Calculated properties

Ca3 O7 Sn2 (space group Pnma, no. 62)
functional: HSE
computed least direct gap: 4.45 eV
computed band gap with spin-orbit coupling: 4.46 eV

Cu1 In1 S3 U1 (space group Cmcm, no. 63)
functional: HSE
computed least direct gap: 1.90 eV